Q: What does r2SCAN+rVV10 give for triclinic Mg(BC4N4)2·6H2O (P-1, triclinic)?
A: The mean Bader basin volume (Mg) is 4.6 Å³, the mean Bader basin volume (B) is 1.9 Å³, the mean Bader basin volume (C) is 11.9 Å³, the mean Bader basin volume (O) is 18.7 Å³, the mean Bader basin volume (N) is 21.8 Å³ and the mean Bader basin volume (H) is 2.0 Å³.